Cd$_{2}$CuV (P4/mmm), lattice fixed to that of VCuGa$_{2}$ | r2SCAN meta-GGA (remark: doubtful) | Poisson's ratio (Hill average): 0.369 | longitudinal speed of sound in a polycrystal: 6.105 km/s | transverse speed of sound in a polycrystal: 2.779 km/s | elastic Debye temperature: 393.0 K
CLa$_{2}$Pb$_{2}$Ru$_{2}$ (C2/m), at a pressure of 0.5 GPa | TASK | calculated band gap: 0.00 eV
Rb3ErV2O8 (#164), +2.4% biaxial strain in the (11-20) plane | CHGNet 0.3.0 (machine-learned potential) (remark: not the ground state) | energy relative to the unstrained cell: 4.466 meV/atom | mean in-plane stress, positive in tension: 1.595 GPa
F$_{6}$K$_{2}$NaU (Fm$\bar{3}$m) | r2SCAN meta-GGA | net moment: 0.29 μB/atom
CaCo2Ge2 (I4/mmm), on the lattice of CaCo2Sn2 | HISS | net moment: 0.89 μB/atom
Ti2PtNiSi2 (R3m), +2.4% uniaxial strain along [11-20] | HSE12s | calculated band gap: 1.02 eV
AgSbSn (F$\bar{4}$3m) | DFT (PBEsol) | volume: 25.4 Å³/atom
CrTiF5 (Immm) | r2SCAN+rVV10 | net moment: 0.71 μB/atom; vs experiment: CrTiF5 (C2/c): saturation moment per atom 0.254 μB (spontaneous, extrapolated to 0 K)
Mo12As3P (Fm-3) | SG4 | density of states within about 0.4 eV of the Fermi level: 0.626 states/eV per atom
HfPt$_{2}$Se$_{8}$V (P2/m), spin-paired calculation | DFT-LDA (remark: doubtful: it includes the strain energy of another functional's geometry) | energy relative to the ferromagnetic start: 79.67 meV per V atom
Cl$_{4}$Os (Cmmm), +2% (001) biaxial strain | PBE0 | largest spin moment on one atom: 1.474 μB
GeHfTi (P4/nmm), +1% (110) biaxial strain | PET-OMAD-S (machine-learned potential) | volume: 17.5 Å³/atom
AsCa$_{2}$SbZn (Cmc2$_{1}$) | PBEsol+D3 | hole mass (harmonic mean over directions): 0.190 m_e
CoMoTi$_{4}$ (Cmmm) | SCAN+rVV10 | density of states within about 0.2 eV of the Fermi level: 1.357 states/eV per atom
Sr3Ag2Zn2P4 (P-3m1) | PET-OMat-S (machine-learned potential) | volume: 22.7 Å³/atom
Ga$_{2}$GeO$_{7}$Sn (Cm), lattice fixed to that of In$_{2}$SnGeO$_{7}$ | DFT (PBEsol) | mean electron mass: 0.18 m_e